First-principles data

α-cristobalite SiO2(101) at a surface chlorine coverage of 4.9 nm⁻², O atom (in O3; bonded to O, and to Si of the surface) of reacted O3 (turned into ClO3 (with Cl from the slab, on Si)), coverage 0.61 × 10¹⁴ cm⁻² / r2SCAN ΔSCF on r2SCAN+rVV10 geometries (remark: its lab check passed, but had no case like this; other products may be lower) / initial-state part of the O 1s shift (relative to the substrate's own line): 1.00 eV